| crystal | symmetry | case | theory | result | lab value |
|---|---|---|---|---|---|
| MgCdSSe | Pmn21 | (110) surface, 10.8 Å film | TASK | calculated E_g (direct) 3.539 eV | - |
| Al5P2AsSb2 | Imm2 | - | DFT (PBEsol) | lowest zone-centre optic mode frequency (negative when imaginary) 56.62 cm-1 | - |
| Pd4BiSe | C2/m | Pt substituting for Pd (next to 1 Bi, 7 Pd and 3 Se), 1 in 16 | DFT (PBEsol) | D(E) averaged from about 0.4 eV below to about 0.4 eV above E_F 0.493 states/eV per atom | - |
| Pb3SnS3Se | R3m | (11-20) surface, 8.4 Å film | hybrid DFT (HSE06) | calculated band gap 1.67 eV | - |
| Ga₂IrLa₅ (100) surface | Pbam, no. 55 | 7.9 Å film | HSE12s | D(E) averaged from about 0.2 eV below to about 0.2 eV above E_F 0.907 states/eV per atom | - |
| SiO₂ | P1̄, no. 2 | Mg replacing Si (site 2 of 2), 1 in 12 | PBEsol+SOC | total spin moment per cell 2 Bohr magnetons; largest atomic spin magnetic moment 0.423 Bohr magnetons; largest absolute orbital contribution to an atom's magnetic moment 0.003 Bohr magnetons | - |
| lacunar spinel GaV₄S₈ (001) surface | F4̄3m, no. 216 | 9.5 Å film | DFT (PBEsol) | mean nearest-neighbour (NN) spacing 2.255 angstrom; film thickness t from the outermost nuclear positions 7.505 angstrom; separation of the closest pair of atoms 2.181 angstrom | - |
| ZrO₂ | P4₂/nmc, no. 137 | - | hybrid DFT (HSE06) | calculated widest gap in the density of states around E_F 5.739 eV; calculated energy of the lowest unoccupied state relative to the highest occupied state 5.739 eV | band gap 5.8 eV (tetragonal) |